Calculated properties

Ni<sub>5</sub>Ga<sub>2</sub>Ge (I4/mmm, no. 139) by r²SCAN => free-carrier plasma energy without interband screening 3.96 eV, smallest eigenvalue of the unscreened plasma frequency tensor 3.88 eV, energy of the lowest-lying plasmon 17.77 eV, plasmonic figure of merit −ε′/ε″ at 633 nm 0.58, solar absorptivity of the opaque material 37 %, visible light transmittance of a 10 nm film 30 %
Ta<sub>4</sub>AlC<sub>2</sub> (Cmcm, no. 63) by r²SCAN => free-carrier plasma energy without interband screening 3.44 eV, smallest eigenvalue of the unscreened plasma frequency tensor 2.57 eV, energy of the lowest-lying plasmon 22.16 eV, solar absorptivity of the opaque material 45 %, visible light transmittance of a 10 nm film 22 %, hyperbolic window width 0.00 eV
SrMg<sub>4</sub>Ge<sub>2</sub> (P4<sub>2</sub>/mnm, no. 136) by r²SCAN => free-carrier plasma energy without interband screening 2.96 eV, smallest eigenvalue of the unscreened plasma frequency tensor 2.59 eV, energy of the lowest-lying plasmon 12.57 eV, solar absorptivity of the opaque material 45 %, visible light transmittance of a 10 nm film 17 %, hyperbolic window width 0.00 eV
RhCuZn<sub>3</sub> (Cmcm, no. 63) by r²SCAN => free-carrier plasma energy without interband screening 5.74 eV, smallest eigenvalue of the unscreened plasma frequency tensor 5.16 eV, energy of the lowest-lying plasmon 13.10 eV, plasmonic figure of merit −ε′/ε″ at 633 nm 0.67, solar absorptivity of the opaque material 32 %, visible light transmittance of a 10 nm film 36 %
CaNiIrGa<sub>2</sub> (I-4m2, no. 119) by r²SCAN => free-carrier plasma energy without interband screening 4.51 eV, smallest eigenvalue of the unscreened plasma frequency tensor 4.27 eV, energy of the lowest-lying plasmon 13.94 eV, plasmonic figure of merit −ε′/ε″ at 633 nm 0.19, solar absorptivity of the opaque material 41 %, visible light transmittance of a 10 nm film 27 %
Sr<sub>2</sub>CuSi<sub>3</sub> (Fmmm, no. 69) by r²SCAN => free-carrier plasma energy without interband screening 1.71 eV, smallest eigenvalue of the unscreened plasma frequency tensor 1.28 eV, energy of the lowest-lying plasmon 13.12 eV, solar absorptivity of the opaque material 60 %, visible light transmittance of a 10 nm film 34 %, hyperbolic window width 0.00 eV
Mg<sub>2</sub>Ni<sub>3</sub>Ge (R-3m, no. 166) by r²SCAN => free-carrier plasma energy without interband screening 4.00 eV, smallest eigenvalue of the unscreened plasma frequency tensor 2.89 eV, energy of the lowest-lying plasmon 17.07 eV, plasmonic figure of merit −ε′/ε″ at 633 nm 0.57, solar absorptivity of the opaque material 37 %, visible light transmittance of a 10 nm film 32 %
La<sub>2</sub>PdIn (P4/mmm, no. 123) by r²SCAN => free-carrier plasma energy without interband screening 3.92 eV, smallest eigenvalue of the unscreened plasma frequency tensor 3.54 eV, energy of the lowest-lying plasmon 10.55 eV, plasmonic figure of merit −ε′/ε″ at 633 nm 0.19, solar absorptivity of the opaque material 41 %, visible light transmittance of a 10 nm film 25 %